First-principles data

formula  case  functional  remark  result
antipolar Pbca ZrO2 (201) slab in vacuum (8 cation layers)  orientation given in the axes of a 10.1 × 5.3 × 5.1 Å cell, both faces clean  one-shot HSE06 on r²SCAN+rVV10 orbitals and geometries  not checked against measurements; the k-mesh can miss a band edge  two-surface average ionization energy (IE) 6.80 eV; EA (average of both surfaces) 1.58 eV; calculated energy gap (counting any surface states) 5.22 eV
10-cation-layer free-standing (11-20) slab of hexagonal wurtzite ZnO (P63mc)  H2O adsorbed on both faces, 4 per 29 Å² on each  r²SCAN+rVV10  the same calculation in HSE06 missed its lab check; some molecules are loosely bound and turn easily; sensitive to the arrangement of H; the k-mesh can miss a band edge  ionisation energy I from bulk E_v (mean of top and bottom faces) 6.39 eV
free-standing α-Al2O3(11-20) slab (corundum, R-3c) with 5 cation layers  orientation given in the axes of a 4.8 × 4.8 × 13.0 Å cell, both faces clean  one-shot HSE06 on r²SCAN+rVV10 orbitals and geometries  this method missed its lab check; the k-mesh can miss a band edge  ionisation energy I from bulk E_v (mean of top and bottom faces) 9.65 eV
substrate-free HfO2 film 5 cation layers thick, cut parallel to the (112) plane of the tetragonal P42/nmc crystal  clean slab with symmetry constraints, indexed to a 3.6 × 3.6 × 5.2 Å bulk cell  one-shot HSE06 on r²SCAN+rVV10 orbitals and geometries  this method missed its lab check; keeps its phase only while its symmetry is held; the k-mesh can miss a band edge  ionisation energy I from bulk E_v (mean of top and bottom faces) 7.41 eV
a free-standing (111) film of 5 cation layers cut from polar orthorhombic (Pca21) Hf0.5Zr0.5O2  polar axis c, Hf and Zr in alternate planes, bare  r²SCAN+rVV10  not checked against measurements; the k-mesh can miss a band edge  ionization energy at the positive polar face 5.31 eV; ionization energy of the negative polar surface 7.21 eV; electron affinity of the positive polar surface 2.50 eV; electron affinity χ of the negatively poled surface 4.40 eV; calculated energy gap (counting any surface states) 2.81 eV
unsupported MgO(210) film (NaCl structure, Fm-3m, 9 cation layers)  no adsorbates  one-shot HSE06 on r²SCAN+rVV10 orbitals and geometries  not checked against measurements; the k-mesh can miss a band edge  two-surface average ionization energy (IE) 6.38 eV; EA (average of both surfaces) 1.73 eV; calculated energy gap (counting any surface states) 4.66 eV
6-cation-layer free-standing (10-10) slab of hexagonal wurtzite AlN (P63mc)  (2×1) cell, 1 NH3(ads)/31 Å² on each side  r²SCAN+rVV10  not checked against measurements; sensitive to the arrangement of H; the k-mesh can miss a band edge  two-surface average ionization energy (IE) 4.19 eV; EA (average of both surfaces) 1.11 eV; calculated energy gap (counting any surface states) 3.07 eV
substrate-free film of 4 cation layers cut parallel to (110) from crystalline GeO2 of the α-PbO2 structure type (Pbcn)  orientation given in the axes of a 4.3 × 5.3 × 4.8 Å cell, both faces clean  one-shot HSE06 on r²SCAN+rVV10 orbitals and geometries  not checked against measurements; the k-mesh can miss a band edge  two-surface average ionization energy (IE) 8.86 eV; EA (average of both surfaces) 5.24 eV; calculated energy gap (counting any surface states) 3.63 eV
unsupported GaN(100) film (NaCl structure, Fm-3m, 5 cation layers)  no adsorbates  one-shot HSE06 on r²SCAN+rVV10 orbitals and geometries  this method missed its lab check; the k-mesh can miss a band edge  ionisation energy I from bulk E_v (mean of top and bottom faces) 5.34 eV
unsupported slab model of β-Ga2O3(100) built from 6 cation layers of the C2/m crystal  2×1 slab with H2O adsorbed on both sides, 4 per 35 Å² on each, indexed to a 12.2 × 3.0 × 5.8 Å cell  one-shot HSE06 on r²SCAN+rVV10 orbitals and geometries  not checked against measurements; some molecules are loosely bound and turn easily; sensitive to the arrangement of H; the k-mesh can miss a band edge  two-surface average ionization energy (IE) 7.58 eV; EA (average of both surfaces) 3.25 eV; calculated energy gap (counting any surface states) 4.32 eV